Simulation summary

TiTaFeRu (P4mm) by r2SCAN -> electrons per atom (filled shells, Ru 4d) 7.3, band centre from the Fermi level (filled shells, Ru 4d) -3.25 eV
Ag2Sr3 (P4/mbm, No. 127) by r2SCAN -> electrons per atom (filled shells, Ag 4d) 9.9, band centre from the Fermi level (filled shells, Ag 4d) -4.94 eV
Zr2Pd2Bi (P4/mbm) by r2SCAN -> electrons per atom (filled shells, Bi 6p) 3.5, band centre from the Fermi level (filled shells, Bi 6p) -3.75 eV
Al2ScTi2 (P4/mbm, No. 127) by r2SCAN -> electrons per atom (filled shells, Sc 3d) 1.8, band centre from the Fermi level (filled shells, Sc 3d) -1.03 eV, electrons per atom (filled shells, Ti 3d) 3.0, band centre from the Fermi level (filled shells, Ti 3d) -1.06 eV, electrons per atom (filled shells, Al 3p) 2.5, band centre from the Fermi level (filled shells, Al 3p) -2.30 eV